Q: What does r2SCAN+rVV10//rev-vdW-DF2 give for atomic F adsorbed on Ni-terminated δ-Ni2Si(100) (axes b < a < c) (remark: the same calculation in rev-vdW-DF2 missed its lab check)?
A: The ΔE_ads (negative for stable adsorption) is -4.58 eV and the formation energy (reference species: HF(g), H2(g)) is -0.91 eV.

Q: What does optB88-vdW//rev-vdW-DF2 give for NH3 adsorbed on Si-terminated MnP-type RhSi(011) (axes b < a < c) (remark: the same calculation in rev-vdW-DF2 missed its lab check)?
A: The ΔE_ads (negative for stable adsorption) is -1.14 eV.

Task: estimate the rev-vdW-DF2//r2SCAN+rVV10 result for Al(CH3)2Cl on mono-H-terminated Ge(100)-2×1 (one H per dimer atom) (molecular adsorption, coverage 0.78 nm⁻²) (remark: not checked against measurements; counts from the monomer, though the vapour can be largely dimers).
Answer: binding energy to the surface (negative if bound) -0.60 eV

Task: estimate the rev-vdW-DF2//r2SCAN+rVV10 result for AlMe3 adsorbed on amorphous HfO2 with 6.7 OH per nm² (molecular adsorption, coverage 0.84 nm⁻²) (remark: not checked against measurements; one small patch, and a learned potential made the glass; counts from the monomer, though the vapour can be largely dimers; a bond of the surface opens).
Answer: binding energy to the surface (negative if bound) -1.45 eV

Task: estimate the r2SCAN+rVV10 result for OH adsorbed on 4H-SiC(0001), with one OH on each top Si atom (molecular adsorption, coverage 1.02 nm⁻²) (remark: not checked against measurements; a self-trapped state could be lower; the gap nearly closes, so it's sensitive to the cell and method; an idealized termination; at best metastable, as a reacted form is lower in r2SCAN+rVV10).
Answer: binding energy to the surface (negative if bound) -0.51 eV

Q: What does RPBE-D3//r2SCAN+rVV10 give for Hf(OiPr)4 adsorbed on α-cristobalite SiO2(101) with 4.9 single silanols per nm² (molecular adsorption, coverage 0.61 nm⁻²) (remark: the same calculation in r2SCAN+rVV10 missed its lab check; counts from the monomer, though the vapour can be largely dimers; at best metastable, as a reacted form is lower in r2SCAN+rVV10)?
A: The binding energy to the surface (negative if bound) is -1.36 eV.

Q: What does RPA+rSE@PBEsol//r2SCAN+rVV10 give for ZnEt2 adsorbed on bare monoclinic ZrO2(-111) (coverage 0.75 per nm², intact) (remark: not checked against measurements)?
A: The binding energy to the surface (negative if bound) is -1.63 eV.

Q: What does r2SCAN+rVV10//rev-vdW-DF2 give for Zn(C2H5)2 adsorbed on Cl-precovered Rh(111) with 6.0 Cl atoms per nm² (in-plane cell area 1.01 nm²) (remark: the same calculation in rev-vdW-DF2 missed its lab check on clean surfaces; the slab's lower magnetic state isn't used)?
A: The ΔE_ads (negative for stable adsorption) is -1.01 eV.

Q: What does ωB97M-V//r2SCAN+rVV10 give for adsorbed CH3CO2H on the bare (110) facet of InP (molecular adsorption, coverage 0.68 nm⁻²) (remark: the same calculation in r2SCAN+rVV10 missed its lab check)?
A: The binding energy to the surface (negative if bound) is -1.14 eV.

Q: What does r2SCAN+rVV10 give for benzene adsorbed on TiN(111), with a full layer of NH in the places of the next N (molecular adsorption, coverage 1.08 nm⁻²) (remark: not checked against measurements; an idealized termination)?
A: The binding energy to the surface (negative if bound) is -0.48 eV.

Task: estimate the r2SCAN+rVV10 result for hexafluoroacetylacetone (enol) adsorbed on hydroxylated wurtzite ZnO(10-10), with 3.0 terminal OH, 3.0 bridging OH and 3.0 H2O per nm² (coverage 0.75 per nm², intact) (remark: not checked against measurements; at best metastable, as a reacted form is lower in r2SCAN+rVV10).
Answer: binding energy to the surface (negative if bound) -0.77 eV

Q: What does r2SCAN+rVV10 give for AlEt3 adsorbed on bare Co(0001) (molecular adsorption, coverage 1.19 nm⁻²) (remark: this method missed its lab check; partly dissociated, with a bond stretched by over 18%; counts from the monomer, though the vapour can be largely dimers; at best metastable, as a reacted form is lower in r2SCAN+rVV10)?
A: The binding energy to the surface (negative if bound) is -1.96 eV.

Task: estimate the RPA+rSE@PBEsol//r2SCAN+rVV10 result for SiH4 adsorbed on hydroxylated anatase TiO2(001), with 4.7 terminal OH per nm² (coverage 0.78 per nm², intact) (remark: not checked against measurements; the real surface's reconstruction is left out).
Answer: binding energy to the surface (negative if bound) -0.28 eV

Q: What does optB88-vdW//rev-vdW-DF2 give for the Al[CH3CH(CH2)CH3]3 adsorbate on the Al-terminated RuAl(100) slab (remark: the same calculation in rev-vdW-DF2 missed its lab check)?
A: The ΔE_ads (negative for stable adsorption) is -1.65 eV and the formation energy E_f with respect to solid aluminum and gaseous CH4 and H2 is 5.93 eV.

Q: What does HSE06-D3//r2SCAN+rVV10 give for HfCl4 adsorbed on Si(111) with monolayer OH termination of the top Si atoms (molecular adsorption, coverage 0.87 nm⁻²) (remark: not checked against measurements; an idealized termination)?
A: The binding energy to the surface (negative if bound) is -1.16 eV.

Task: estimate the rev-vdW-DF2 result for SF4 on clean NiSi(010) (Pnma setting, b the shortest axis) (molecular adsorption, coverage 0.89 nm⁻²) (remark: not checked against measurements; the thin slab distorts; the surface is metastable, as it has a lower form; at best metastable, as a reacted form is lower in r2SCAN+rVV10).
Answer: binding energy to the surface (negative if bound) -1.10 eV